Calculated properties

crystal; space group; case; method; remark; surface formation energy [J/m^2]
C14 ZrAl2(20-21) slab; -; -; r2SCAN; -; 1.75
Zn(IO3)2; Pa-3; (110) surface; r2SCAN; perhaps lowered by a distortion; 0.31
rhombohedral GaSCl(01-18) slab; R3m; -; r2SCAN+rVV10; may be polar; 0.49
hexagonal AlTi4N4(10-11) slab; P6_3/mmc; -; r2SCAN; -; 2.71
tetragonal LiTaTeO6(001) slab; P4_2nm; -; r2SCAN; may be polar; 1.47
tetragonal CdBe3Se4(110) slab; I-42m; -; r2SCAN+rVV10; -; 0.60
orthorhombic Ta7WSi16(013) slab; F222; -; r2SCAN; -; 2.12
orthorhombic VReSi4(100) slab; Cmmm; -; r2SCAN; -; 2.11
tetragonal VGaAl2(112) slab; I4/mmm; -; r2SCAN+rVV10; -; 1.79
tetragonal Rh3PdIn4(112) slab; I4/mmm; -; r2SCAN; -; 1.22
trigonal Zr30NiIn4CBi18(0001) slab; P31m; ISPIN = 1; r2SCAN; -; 1.05
TaGe2; P6222; (11-21) surface; r2SCAN; -; 1.47